## the gas-phase dissociative electron attachment e⁻ + WOCl4(C2H4) → WOCl3(C2H4)⁻ + Cl
B2GP-PLYP-D3(BJ)//ωB97X-D3(BJ) results
remark: not checked against measurements
thermochemical onset at 0 K: -0.53 eV

## gas-phase dissociative electron attachment e⁻ + Nb(NtBu)Cl2 → NbCl2⁻ + NtBu
r²SCAN-D4//ωB97X-D3(BJ) results
remark: not checked against measurements; a ground state's spin is unsure
thermochemical onset at 0 K: 4.36 eV

## gas-phase electron-impact dissociative ionization MoO₂FCl + e⁻ → Cl⁺ + MoO₂F + 2e⁻
CCSD(T)//ωB97X-D3(BJ) results
remark: not checked against measurements; some of this molecule's thresholds have a large triples correction
thermochemical onset at 0 K: 17.13 eV

## the gas-phase dissociative ionization e⁻ + TaEtCl4 → TaEtCl3 + Cl⁺ + 2 e⁻
B2GP-PLYP-D3(BJ)//ωB97X-D3(BJ) results
remark: not checked against measurements
thermochemical onset at 0 K: 16.85 eV

## gas-phase dissociative electron attachment e⁻ + SnH2(NHMe2) → SnH2⁻ + HNMe2
ωB97M-V//ωB97X-D3(BJ) results
remark: not checked against measurements
thermochemical onset at 0 K: -0.11 eV

## the gas-phase dissociative ionization e⁻ + Zn(SiH3)2 → Zn(SiH3)⁺ + SiH3 + 2 e⁻
PBE0-D3(BJ)//ωB97X-D3(BJ) results
remark: not checked against measurements
thermochemical onset at 0 K: 9.65 eV

## gas-phase ion-pair formation e⁻ + B(OMe) → B⁺ + OCH3⁻ + e⁻
PBE0-D3(BJ)//ωB97X-D3(BJ) results
remark: not checked against measurements
thermochemical onset at 0 K: 13.37 eV

## gas-phase electron-impact dissociative ionization CH₄ + e⁻ → H⁺ + CH₃ + 2e⁻
CCSD(T)//ωB97X-D3(BJ) results
thermochemical onset at 0 K: 18.04 eV

## the gas-phase dissociative electron attachment e⁻ + ZrF(OH) → Zr(OH) + F⁻
CCSD(T)//ωB97X-D3(BJ) results
remark: not checked against measurements; a ground state's spin is unsure
thermochemical onset at 0 K: 3.19 eV

## gas-phase electron-impact dissociative ionization SF₂Br + e⁻ → F⁺ + SFBr + 2e⁻
r²SCAN-D4//ωB97X-D3(BJ) results
remark: not checked against measurements
thermochemical onset at 0 K: 20.01 eV

## GaHI⁺ + H + 2e⁻ channel in electron ionization of gaseous GaH₂I
ωB97M-V//ωB97X-D3(BJ) results
remark: not checked against measurements
thermochemical onset at 0 K: 10.42 eV

## gas-phase dissociative ionization e⁻ + RuCpH(CO) → RuH(CO)⁺ + Cp + 2 e⁻
B2GP-PLYP-D3(BJ)//ωB97X-D3(BJ) results
remark: not checked against measurements
thermochemical onset at 0 K: 12.19 eV

## the gas-phase dissociative electron attachment e⁻ + Bi(SH)3 → Bi(SH)2⁻ + SH
ωB97M-V//ωB97X-D3(BJ) results
remark: not checked against measurements
thermochemical onset at 0 K: 0.26 eV

## the gas-phase dissociative electron attachment e⁻ + MoOBr3 → MoOBr2 + Br⁻
CCSD(T)//ωB97X-D3(BJ) results
remark: not checked against measurements; some of this molecule's thresholds have a large triples correction
thermochemical onset at 0 K: -0.54 eV

## the gas-phase ion-pair formation e⁻ + SiCl2(NMe3) → SiCl(NMe3)⁺ + Cl⁻ + e⁻
PBE0-D3(BJ)//ωB97X-D3(BJ) results
remark: not checked against measurements
thermochemical onset at 0 K: 6.78 eV

## gas-phase dissociative ionization e⁻ + CoCl2(NCMe) → CoCl2⁺ + MeCN + 2 e⁻, NCMe: acetonitrile
PBE0-D3(BJ)//ωB97X-D3(BJ) results
remark: not checked against measurements
thermochemical onset at 0 K: 11.30 eV